We ran r2SCAN on Na4Ge2Se in Fd-3m and found that its total magnetic moment per atom is 0.00 μB per atom. When trigonal Ta₄Ag₃Al₄C₂ (tantalum silver aluminum carbide) in No. 164 is calculated with r2SCAN, the mass per unit volume is 9.86 g/cc, the E_hull (compound itself excluded from the hull) is 43 meV/atom, the E_coh is 5.76 eV per atom and the density of states at the Fermi level is 0.20 per eV per atom.